Simulation summary

At the rev-vdW-DF2 level, the band of the antisymmetric Si-N stretch of NH bonded to two Si (3 modes per cell) at the reacting site before the step N-H* + HfI4 → N-HfI3* + HI on β-Si3N4(0001) with 6.0 NH2 and 6.0 NH per nm² (1.5 nm² cell) (remark: such values missed their lab check in r2SCAN+rVV10; less sure, as it couples to atoms that were held) shows a harmonic wavenumber (intensity-weighted mean) of 928 cm-1. According to r2SCAN ΔSCF on r2SCAN+rVV10 geometries, a C atom (in C2H7NOSb; bonded to 3 H and N; C-N 1.46 Å) of the adsorbed product of the step O-Sb(NMe2)2* + H2O → O-Sb(NMe2)(OH)* + HNMe2 (earlier: Sb(NMe2)3 binds at O-H and loses NMe2 as HNMe2) on OH-terminated α-cristobalite SiO2(101) bearing 4.9 single Si–OH groups per square nanometer (coverage 0.61 per nm²) (remark: its lab check passed, but had no case like this; the product may have lower forms; less sure, as electrons probably drifted into a level that the hole pulls down) has a core-level C 1s binding energy (from the vacuum level of the adsorbate-free surface, calibrated to one measured line) of 291.44 eV. At the r2SCAN+rVV10 level, the etch step HCl(g) → Cl (on 1 Zr) + H (on 1 O) (HCl splitting its H-Cl bond, starting over Zr and O) on fluorinated monoclinic ZrO2(001), with 7.5 bridging F per nm² (1.07 nm² cell) (remark: not checked against measurements) shows an adsorption energy before reaction (negative if bound) of -0.27 eV and a reaction energy (from the separated reactants to the product) of -1.30 eV. According to RPBE, CoAl (Pm-3m) (in shear on (001) along [100], other stresses relaxed) has a true shear stress (at 1.4% shear strain) of 1.90 GPa, a true shear stress (at 3.5% shear strain) of 4.72 GPa, a true shear stress (at 7% shear strain) of 9.27 GPa, a true shear stress (at 10.5% shear strain) of 13.5 GPa, a true shear stress (at 14% shear strain) of 17.2 GPa and a true shear stress (at 17.5% shear strain) of 20.3 GPa. According to LAK on r2SCAN geometries, a Ga atom (with a share of the trapped electrons; neighbours O at 1.87, 1.88 and 1.92 Å; nearest metal Zn at 2.39 Å; 3.56 Å from the defect) at an O vacancy holding one H (charge -1; as H on metal; the missing O was bonded to 1 In and 3 Zn; nearest metals Zn at 2.0 Å, Zn at 2.2 Å, In at 2.2 Å, Zn at 2.4 Å and Zn at 3.2 Å) in a-In–Ga–Zn–O with cation ratio In:Ga:Zn = 2:1:3 (remark: such values missed their lab check; a learned potential made the glass; it may ionize in a larger cell; metals trap two of the electrons, and in HSE06 such forms are almost never as stable as charge +1) has a quadrupole coupling C_Q of ⁷¹Ga of -17.5 MHz and a field-gradient asymmetry η of 0.29. According to rev-vdW-DF2//r2SCAN+rVV10, the etch step (*Ge)2Ge(OH)2 + H2O(g) + NH3(g) → (*Ge)Ge(OH)3 + *GeH + NH3(g) (H2O breaking the Ge-Ge back bond, with NH3 as the proton's relay; once the site has reacted with 1 H2O) on H/Ge(100)-(2×1) with H-Ge-Ge-H dimers (1.28 nm² cell) (remark: r2SCAN+rVV10 missed its lab check on barriers; a barrierless path may exist; a higher saddle may lie on the way; the saddle covers only a later part of the step; the saddle covers only part of the step) has a reverse barrier (from the adsorbed products) of 0.84 eV. According to LC-ωPBE-D3(BJ)/SMD//B3LYP-D4, the breaking of the In-As bond in a cluster model of InAs, In(OH)2(H2O)-AsH2, on reaction with HF in the aqueous phase (6 further explicit waters, etchant at 1 mol/L, a path on which the metal first binds the new group) (remark: this method missed its lab check; includes the metal's uptake of water; the metal may hold too few waters) has a Gibbs energy of the product complex relative to the separated reactants (25 °C) of -8.1 kJ/mol. At the DLPNO-CCSD(T)/CBS//B3LYP-D4 plus ωB97M-V/SMD solvation level, the aqueous cleavage of the Ge-N bond of GeF3-NH2 (a cluster model of the oxidised surface of a nitride of Ge) by water (3 further explicit waters, in pure water, associative path) (remark: this method missed its lab check) shows a Gibbs energy barrier at 25 °C (largest rise from the reactants or any minimum reached first) of 79.2 kJ/mol and a log10 of the Eyring rate per bond in s⁻¹ (25 °C, in pure water) of -1.1. According to HSE06 ΔSCF on r2SCAN+rVV10 geometries, an Al atom (in C4H10AlO; bonded to O and C, and to 2 O of the surface) of the adsorbed product of the step O-H* + AlMe2(OiPr) → O-AlMe(OiPr)* + CH4 on hydroxylated monoclinic HfO2(-111) slab carrying 2.3 terminal OH groups, 2.3 bridging OH groups and 2.3 H2O molecules per square nanometer of surface (coverage 0.76 per nm²) (remark: its lab check passed, but had no case like this; its calibration, in a metal, may not carry over; the product may have lower forms) has a core-level Al 2p3/2 binding energy (from the vacuum level of the adsorbate-free surface, calibrated to one measured line) of 78.81 eV. According to harmonic transition-state theory on RPBE//rev-vdW-DF2, the reaction H2O* + F* → HF* + OH* on Al/Cu-terminated η2-CuAl(001) (axes b < c < a) (remark: a lower minimum lies just before the saddle) has a log10 of the forward rate constant in s⁻¹ (200 °C, per site at unit coverages) of 2.5, a log10 of the forward rate constant in s⁻¹ (300 °C, per site at unit coverages) of 4.5 and a log10 of the forward rate constant in s⁻¹ (400 °C, per site at unit coverages) of 6.0. According to binary-encounter-Bethe (BEB) theory on Hartree-Fock orbitals with an ωB97M-V threshold, gaseous Nb(SiMe3)F4 (name: tetrafluoro(trimethylsilyl)niobium) (remark: not checked against measurements) has a total electron-impact ionization cross section at 10 eV of 0.104 Å², a total electron-impact ionization cross section at 12 eV of 0.408 Å², a total electron-impact ionization cross section at 15 eV of 1.25 Å², a total electron-impact ionization cross section at 20 eV of 4.33 Å², a total electron-impact ionization cross section at 30 eV of 10.3 Å² and a total electron-impact ionization cross section at 50 eV of 15.9 Å². At the DD-PBE0 on HSE06 geometries level, the Mg(Al)–Hf(Al) pair in α-aluminium oxide (charge +1, spin 1/2, about C1 symmetry, nucleus: O with 3 Al at 1.86 to 1.95 Å and 1 Mg at 2.10 Å, 2.71 Å from the atom with the most spin) shows an isotropic ¹⁷O hyperfine coupling a of -3.23 MHz, an axial ¹⁷O hyperfine coupling b (A∥ = a + 2b) of -3.70 MHz, a quadrupole coupling eQVzz/h of ¹⁷O of 2.95 MHz and a net spin on the atom (in its Voronoi cell) of 0.019 electrons. According to PBE0-D3(BJ)/SMD//B3LYP-D4 with no outer waters, the aqueous conversion of [TeO2(H3SiO4)(OH)3]²⁻ (octahedral, singlet, ligand bound by 1 O, protonated at O ×3) to [TeO(H2SiO4)(OH)4]²⁻ (octahedral, singlet, ligand bound by 1 O, protonated at O ×2) (balanced by liquid water; ligand, in any protonation state: silicate) (remark: not checked against measurements) has a standard Gibbs energy change at 25 °C of 6.2 kJ/mol. According to PBE0-D3(BJ)/SMD//B3LYP-D4, the breaking of the Al-N bond in a cluster model of AlN, AlCl2(H2O)-NHAl(OH)2(H2O), on reaction with HCl in the aqueous phase (3 further explicit waters, etchant at 1 mol/L, its parts already together, a path on which the metal first binds the new group) (remark: this method missed its lab check; a structure keeps a stray imaginary mode; the metal has fewer neighbors than in many solids, so may react far more easily than its film; the metal may hold too few waters; ωB97M-V's barriers on metals are below measured ones; forms with a further bridge, which can be much lower, were left out) has a Gibbs energy barrier at 25 °C (largest rise from the reactants or any minimum reached first) of 80.5 kJ/mol and a log10 of the Eyring rate per bond in s⁻¹ (25 °C, 1 mol/L of preassociated etchant) of -1.3. According to LDA, the P21/c monoclinic phase of ZrO2 with K dopants at 6.25% of cation sites and charge-neutralizing O vacancies at 4.69% of sites (stress-free, one quasi-random Zr30K2O61 cell) (remark: not checked against measurements; a more distorted form of the stress-free polar phase is lower) has an energy relative to the polar Pca21 phase of -23.0 meV per formula unit. According to PBEsol, the band of the antisymmetric Mo-O stretch of O bonded to Mo (one mode per cell) at the reacting site after the step O-H* + MoO2Cl2 → O-MoO2Cl* + HCl on InGaZnO4 (amorphous, surface OH: 6.9 nm⁻²) (1.2 nm² cell) (remark: not checked against measurements; one small patch, and a learned potential made the glass; the product may have lower forms) has an infrared intensity (per cell, field normal to the surface) of 18 km/mol.